HSE06 run on IrCu3 (space group R-3m, #166) (remark: doubtful) finished: ⟨v_F⟩ = 7.082 10⁵ m/s
HSE06 run on Mo3Cr (space group P4/mmm, #123) finished: ⟨v_F⟩ = 4.845 10⁵ m/s
TM run on MgYPt2 (space group P4/mmm, #123) (remark: doubtful) finished: ⟨v_F⟩ = 7.146 10⁵ m/s
r2SCAN run on γ-zirconium monohydride (space group P4_2/mmc, #131) (remark: doubtful) finished: ⟨v_F⟩ = 3.455 10⁵ m/s
r2SCAN+SOC run on La2IrAg (space group R-3m, #166) finished: ⟨v_F⟩ = 3.682 10⁵ m/s
MS-B86bl run on CaLa (space group P4/nmm, #129) (remark: doubtful) finished: ⟨v_F⟩ = 3.019 10⁵ m/s
LDA (VWN) run on CsCl-type CaPd (remark: doubtful) finished: ⟨v_F⟩ = 6.313 10⁵ m/s
r2SCAN run on WMn2Si (space group Fm-3m, #225) finished: ⟨v_F⟩ = 2.185 10⁵ m/s
r2SCAN+rVV10 run on YScRuAg (space group P4mm, #99) (remark: doubtful) finished: ⟨v_F⟩ = 4.724 10⁵ m/s
HSE06 run on L10 AuCu (space group P4/mmm, #123) (remark: doubtful) finished: ⟨v_F⟩ = 13.53 10⁵ m/s
HSE03 run on Sc2RuSn (space group P4/mmm, #123) finished: ⟨v_F⟩ = 5.919 10⁵ m/s
r2SCAN run on La2PtSe (space group R-3m, #166) (remark: doubtful) finished: ⟨v_F⟩ = 2.676 10⁵ m/s
HSEsol run on Pd2AsTe (space group P-6m2, #187) (remark: doubtful) finished: ⟨v_F⟩ = 6.908 10⁵ m/s
r2SCAN run on TiMoAl2 (space group Imm2, #44) finished: ⟨v_F⟩ = 2.784 10⁵ m/s
HSE06 run on MgNbPt2 (space group P4/mmm, #123) (remark: doubtful) finished: ⟨v_F⟩ = 7.217 10⁵ m/s
HSE06 run on ZrAu2Al (space group Fm-3m, #225) finished: ⟨v_F⟩ = 8.887 10⁵ m/s
r2SCAN+SOC run on Mg2PdBi (space group P4/mmm, #123) (remark: doubtful) finished: ⟨v_F⟩ = 7.388 10⁵ m/s
WC run on Y2PtAg (space group P4/mmm) finished: ⟨v_F⟩ = 5.739 10⁵ m/s
MS-PBEl run on Hf2ZnIn (space group P4/mmm) (remark: doubtful) finished: ⟨v_F⟩ = 3.026 10⁵ m/s
LDA run on hcp cobalt (space group P6_3/mmc, #194) (remark: doubtful) finished: ⟨v_F⟩ = 3.315 10⁵ m/s
r2SCAN run on In2Ge (space group Fm-3m, #225) finished: ⟨v_F⟩ = 8.947 10⁵ m/s
LDA run on Sr2MgAu (space group P4/mmm, #123) (remark: doubtful) finished: ⟨v_F⟩ = 4.034 10⁵ m/s
HSE06 run on Ta2MoFe (space group Fm-3m, #225) (remark: doubtful) finished: ⟨v_F⟩ = 5.018 10⁵ m/s
MVS run on Ba2PtGa (space group R3m, #160) (remark: doubtful) finished: ⟨v_F⟩ = 2.428 10⁵ m/s